With r2SCAN, we obtain for an In atom (bonded to 6 O; 2.81 Å from the defect) at interstitial H (charge -1; as a hydroxyl; nearest metals Zn at 2.4 Å, In at 2.7 Å, In at 2.8 Å, Zn at 2.9 Å and In at 2.9 Å) in underdense amorphous InGaZnO<sub>4</sub> of density 4.75 g/cm³ (remark: not checked against measurements; a learned potential made the glass; metals trap two of the electrons, and in HSE06 such forms are almost never as stable as charge +1; includes a lasting rearrangement of the glass; without the cell's charged background, about 0.2 eV higher per unit of positive charge; with the core hole its sign may differ) an In 1s binding energy shift in the initial-state approximation, relative to the In mean in the pristine film of -0.05 eV and an initial-state In 1s core-level binding energy shift relative to the same atom in the defect-free structure of 0.14 eV.